Computed values

Formula, Space group, Method, Average Bader charge of Ni [e], Average Bader charge of Rh [e], Average Bader charge of Zn [e], Average Bader charge of In [e]
InZnRhNi, F-43m, r2SCAN meta-GGA, -0.17, -0.75, 0.36, 0.57